Computed values

According to HSE06, Ti₃Mo₂Pt in P4/mmm, No. 123 (at 2 GPa) has an average volume per atom of 15.4 Å^3/atom.
At the HLE17 level, Al2PBi in I-42d shows a CBM effective mass of 0.10 mₑ.
At the r2SCAN+rVV10 level, PbGe₂Br₆ in C2/m, No. 12 (remark: doubtful) shows a hole effective mass (harmonic mean over directions) of 1.072 mₑ.
At the PBEsol level, Ni₅Cu in P4/mmm, No. 123 (on the lattice of Ni5Ag) (remark: without LO-TO splitting) shows a highest phonon wavenumber at q = 0 (without LO–TO splitting) of 252 cm⁻¹.
At the r2SCAN+rVV10 level, NiPdIn₄ in P4/mmm, No. 123 shows a N(E) within ~0.2 eV of EF of 0.427 states/eV per atom.
At the HSE06 level, BSi2As in I-42d shows an E_f of -0.10 eV/atom.
At the AM05 level, KIBr₂ in R-3m, No. 166 shows an incompressibility of 11 GPa.
According to BEEF-vdW, Mg₅S₄Se in I4/mmm, No. 139 has an average volume per atom of 18.6 Å^3/atom.
According to PBEsol, K₄HgSb₂ in R-3m, No. 166 (remark: doubtful) has a mean electronic dielectric constant ε∞ of 5.608 and a n_avg (long-wavelength limit, mean over directions) of 2.368.
At the r2SCAN level, W2Ru3PtNi2 in Fmmm shows an average distance from Pt to its 12 nearest neighbors of 2.675 Å.
According to LAK, NbRh₃In₂ in P4/mmm, No. 123 has a N(E) within ~0.2 eV of EF of 0.511 states/eV per atom.
According to r2SCAN, TaNbW3 in I4mm has a ρλ along the c-axis of 11.70 10⁻¹⁶ Ω m².
At the PBEsol level, Ti₆IrBi in Pm-3, No. 200 shows an E_f of -0.38 eV/atom.
According to r2SCAN, CsKRb₂Mg₄Bi₄ in I4mm, No. 107 (remark: doubtful) has a static dielectric constant κ of 12.5.
At the PBEsol level, BaCoIn3 in Pm-3m shows a polycrystalline shear modulus in the Voigt-Reuss-Hill approximation of 35.32 GPa, a Hill Young's modulus EH of 89.29 GPa, a second-order elastic constant C11 of 150.2 GPa, a second-order elastic constant C12 of 19.47 GPa, a second-order elastic constant C44 of 22.78 GPa and a polarization-averaged intraband plasma energy of 2.040 eV.
At the HSE06 level, WMo₃N₄ in P-3m1, No. 164 shows an E_f of -0.31 eV/atom.